Computed values

GaAl3P2Sb2 [Cm], Sn substituting for Sb (site 2 of 2), 1 in 12 | HSE06 (remark: doubtful: it includes the strain energy of another functional's geometry) | energy of substitution: 1.41 eV
ScAsTe [P4/nmm], substitutional Ge impurity at the As site (Ge(As)), sublattice concentration 1/8 | r²SCAN+SOC (remark: doubtful) | energy of substitution: 0.49 eV
Ca5Ga3 intermetallic [Fmmm], substitutional Sr impurity at the Ca site (Sr(Ca)) (4-fold site), sublattice concentration 1/20 | PBEsol | energy of substitution: 0.20 eV
kesterite-type copper zinc tin sulphide, substitutional Bi impurity at the Zn site (Bi(Zn)), sublattice concentration 1/4 | PBEsol | energy of substitution: 2.50 eV
Cs4Rb2SbBi [P-6m2], substitutional Ba impurity at the Cs site (Ba(Cs)) (next to 1 Bi, 4 Cs, 3 Rb and 3 Sb), sublattice concentration 1/16 | PBEsol | energy of substitution: -0.10 eV
Sc5In2Al intermetallic [Fmmm], substitutional Zn impurity at the Al site (Zn(Al)), sublattice concentration 1/4 | vdW-DF3-opt2 (remark: doubtful: it includes the strain energy of another functional's geometry) | energy of substitution: 0.59 eV
MgPb5SSe5 [P2/m], substitutional As impurity at the Se site (As(Se)) (next to 6 Pb), sublattice concentration 1/10 | PET-OMAD-S (machine-learned potential) | energy of substitution: 1.28 eV
Cu2Al3 intermetallic [P-3m1], substitutional As impurity at the Cu site (As(Cu)), sublattice concentration 1/12 | PET-MAD-S 1.6 (machine-learned potential) | energy of substitution: 1.53 eV
In2GaAlAs4 [I-42m], Sn substituting for Ga, 1 in 5 | r²SCAN+rVV10 (remark: doubtful) | energy of substitution: 1.24 eV
Mg2ScZrAu2Ag2 [P-4m2], Na substituting for Zr, 1 in 4 | r2SCAN | energy of substitution: 0.77 eV
Ca3Cu4 intermetallic [R-3], substitutional Au impurity at the Cu site (Au(Cu)) (site 1 of 3), sublattice concentration 1/16 | HSE06 (remark: doubtful: it includes the strain energy of another functional's geometry) | energy of substitution: -1.38 eV
ICl [Cm], S substituting for Cl (2-fold site), 1 in 16 | r2SCAN (remark: doubtful: it includes the strain energy of another functional's geometry) | energy of substitution: 1.34 eV
inverse spinel magnesium indate [Imma], substitutional Pb impurity at the In site (Pb(In)) (6-fold site), sublattice concentration 1/8 | r²SCAN+rVV10 (remark: doubtful: it includes the strain energy of another functional's geometry) | energy of substitution: 2.72 eV
lithium vanadium nitride (LiVN2) [I-42d], substitutional Zn impurity at the Li site (Zn(Li)), sublattice concentration 1/8 | SCAN+rVV10 (remark: doubtful: it includes the strain energy of another functional's geometry) | energy of substitution: 1.32 eV
vanadium(II) selenide (VSe) [P63/mmc], substitutional P impurity at the vanadium site (P(V)), sublattice concentration 1/18 | PET-OMat-S (machine-learned potential) (remark: not the ground state) | energy of substitution: 2.47 eV
Hf3Sn2S3Se7 [P3m1], Sb substituting for S (site 2 of 3), 1 in 9 | HSE06+D3(BJ) (remark: doubtful: it includes the strain energy of another functional's geometry) | energy of substitution: 3.71 eV